Computed values

| Compound | Space group | System | Theory | Remark | Result | experiment |
|---|---|---|---|---|---|---|
| AgCuF6Tl2 | Fm-3m, cubic | - | HSE06+D3 | - | calculated least direct gap 2.04 eV; density 7.33 g/cm³ | - |
| ReS2Br8 | C2/m | - | r2SCAN+rVV10 | - | calculated least direct gap 0.13 eV | - |
| AlI7LiSb | P21, monoclinic | - | r2SCAN+rVV10 | - | net moment 0.00 μB/atom | - |
| herbertsmithite (Cl2Cu3H6O6Zn) | - | pair: Cu Zn | PET-OMATPES, in a cluster expansion on structures that the potential relaxed and DFT didn't | - | disordering temperature by a learned potential's cluster expansion 1054 K; share of antisites at 1000 K by a learned potential's cluster expansion 27.9 %; ordering energy by a learned potential's cluster expansion 12 meV per atom | - |
| CsCl-type LuCd | Pm-3m | - | r²SCAN | - | net moment 0.00 μB/atom | - |
| Fe3Zn | P4/mmm, tetragonal | - | r²SCAN | - | largest atomic moment 2.75 μB; magnetisation 1.88 T; size of the spin polarisation at Fermi level 66 %; lead of parallel spins over the best other order 136.8 meV per magnetic atom | - |
| Br6CsFr2Sc | Fm-3m, cubic | - | r2SCAN+rVV10 | - | volume 42.1 Å³/atom | - |
| Y3Pt4Al4 | Immm | - | GGA-PBE | - | bulk modulus 117 GPa | - |
| Ni5P | Cmcm, orthorhombic | - | GGA-PBE | - | net moment 0.00 μB/atom | - |
| Fe6PdInN2 | Fm-3m | - | r²SCAN | - | density 8.33 g/cm³; energy above competing phases 144 meV/atom; cohesive energy 4.45 eV/atom; states at Fermi level 0.97 per eV per atom | - |
| GaI3 | Cmcm, orthorhombic | - | HSE06 | - | calculated band gap 3.40 eV | - |
| KLiMnS2 | I-4m2, tetragonal | - | PBEsol+DMFT at 600 K, paramagnetic | - | largest instantaneous local moment along one axis by DMFT 4.74 μB; paramagnet's largest lasting local moment along one axis by DMFT 4.7 μB; gap of the paramagnet by DMFT 3.1 eV | - |
| BaNiO2 | I212121, orthorhombic | - | r2SCAN+U | - | net moment 0.00 μB/atom | - |
| CoF6K2Pd | I4/m, tetragonal | - | HSE06 | - | net moment 0.00 μB/atom | - |
| MoNaO6V | Cm, monoclinic | - | r2SCAN+rVV10 | - | volume 12.6 Å³/atom | - |
| AuBe2CrO4 | R-3m, rhombohedral | - | r2SCAN+U | - | energy of formation -2.25 eV/atom | - |
| V(OH)Cl·2H2O | Cm, monoclinic | - | r2SCAN+rVV10 | - | largest atomic moment 2.19 μB; magnetisation 0.00 T; lead of parallel spins over the best other order -27.8 meV per magnetic atom | - |
| HfLiO4Sc | I-4m2, tetragonal | - | HSE06 | - | calculated least direct gap 6.12 eV; density 5.83 g/cm³; energy above competing phases 29 meV/atom | - |
| Ba4CoFe3O11 | P4/mmm | - | r²SCAN | - | density 6.33 g/cm³; cohesive energy 5.25 eV/atom; states at Fermi level 0.25 per eV per atom | - |
| Y2Ni2In | Immm | - | r²SCAN | - | energy of formation -0.49 eV/atom | - |
| N5Ta4Zr6 | Amm2, orthorhombic | - | r²SCAN | - | net moment 0.00 μB/atom | - |
| TcCl3 | C2/m | - | r2SCAN+rVV10 | the magnetic order is undecided | net moment 0.00 μB/atom | - |
| CdMg2S5Zn2 | I-4m2, tetragonal | - | r2SCANh | - | energy of formation -1.24 eV/atom | - |
| F3Sb | P213, cubic | - | r2SCAN+D4 | - | calculated least direct gap 5.36 eV | - |
| LiO3V | Ama2, orthorhombic | - | r2SCAN+rVV10 | - | bulk modulus 39 GPa | - |
| Fe2In2Cr7S16 | R3m | transition: Curie | r2SCAN fit to orders, Monte Carlo | - | Curie temperature by the fit to orders 257 K | - |
| Ag2CsF7 | Pbcn, orthorhombic | - | r²SCAN | - | calculated least direct gap 1.70 eV | - |
| AlO4P | P-42m, tetragonal | - | HSE06 | - | calculated band gap 6.92 eV | AlO4P (phase not stated): optical gap 8.1 eV |
| AuLaTe | F-43m, cubic | - | GGA-PBE | - | volume 34.1 Å³/atom | - |
| NiAs-type VS | P63/mmc | - | GGA-PBE | - | bulk modulus 165 GPa | - |
| O5Ra2Tl2 | Pbam, orthorhombic | - | r²SCAN | - | density 9.51 g/cm³; energy above competing phases 31 meV/atom; cohesive energy 4.03 eV/atom; states at Fermi level 0.06 per eV per atom | - |
| Y2OsC2 | Pnma | - | r²SCAN | - | net moment 0.00 μB/atom | - |